| crystal | case | functional | remark | segregation energy relative to a substitutional site in bulk Cu (negative = favorable segregation) [eV] |
|---|---|---|---|---|
| Cl-doped Σ11 (113)[1-10] symmetric tilt grain boundary in fcc Cu | solute on the Cu site 2.2 Å away from the interface plane, boundary area of 0.85 nm² per solute atom | r²SCAN | this method missed its lab check | -0.18 |